According to r²SCAN+D3(BJ)-ATM, Na2Li2TiO4 (C2/m) (on the lattice of Na2Li2HfO4) has a computed lowest direct bandgap of 3.067 eV.
At the mBEEF level, Pb5S2Se3 (I4/mmm) shows a computed lowest direct bandgap of 0.765 eV.
At the mBJ level, Ba2HfZrO6 (P4/mmm) shows a computed lowest direct bandgap of 4.498 eV.
According to DSH, Y2WN4 (Fddd) has a computed lowest direct bandgap of 2.621 eV.
As measured, unstrained Bi2O3 (β, tetragonal, P-421c) has a band gap of 2.58 eV. At the DFT-PBEsol level, HP-Bi2O3 (+1.6% biaxial strain in the (10-10) plane, other dimensions held) shows a computed lowest direct bandgap of 1.547 eV.
At the DFT-HSE06 level, NaAuF2 (P6_3/mmc) (on the lattice of NaAgF2) shows a computed lowest direct bandgap of 1.968 eV and a median energy of optical transitions of 8.307 eV.
At the DFT-r2SCAN level, PbCuAgGeS3Se (P1) shows a computed lowest direct bandgap of 1.599 eV.
At the ωB97X level, KAu (Cmcm) shows a computed lowest direct bandgap of 3.344 eV.
According to DFT-HSE06, Cu3Ga3SiSe8 (P-4) has a computed lowest direct bandgap of 1.992 eV.
At the M05-2X level, CaAgBi (F-43m) shows a computed lowest direct bandgap of 1.908 eV.
At the DFT-r2SCAN level, Mg4Sn3GeN8 (P1) shows a computed lowest direct bandgap of 1.910 eV.
At the r²SCAN+rVV10 level, Pb2O3 (P2_1/c) (+1% uniaxial strain along [100]) shows a computed lowest direct bandgap of 1.530 eV.